| formula | symmetry | method | computed band gap [eV] |
|---|---|---|---|
| tetragonal BaFe$_2$SnO$_6$ | P4/mmm, No. 123 | optB88-vdW | 0.00 |